Simulation summary

Q: What does LDA give for CaSc$_3$N (#221)?
A: The volume is 18.9 A^3/atom.

Q: What does r²SCAN+D3(BJ)-ATM give for MgTi$_5$ (#187)?
A: The volume is 17.7 A^3/atom.

Q: What does r2SCAN give for HfTiSi$_4$C$_6$ (#8)?
A: The volume is 11.6 A^3/atom.

Q: What does r²SCAN+D3(BJ)-ATM+SOC give for TiTa$_4$Mo (#12) (+0.75% uniaxial strain along [100])?
A: The volume is 17.3 A^3/atom.

Task: estimate the PET-OMat-S+D3(BJ) (machine-learned potential) result for Ga2BAs2Sb (Imm2).
Answer: volume 21.1 A^3/atom

Q: What does PET-OMat-S (machine-learned potential) give for Ba$_3$SrAg$_4$Se$_6$ (#8) (-1.5% biaxial strain in the (100) plane)?
A: The volume is 28.1 A^3/atom.

Task: estimate the rVV10 result for H3OCl (R3m) (remark: doubtful: two programs disagree under rVV10).
Answer: volume 11.0 A^3/atom

Task: estimate the HSE06 result for marcasite-type ruthenium dinitride (at 9 GPa).
Answer: volume 8.6 A^3/atom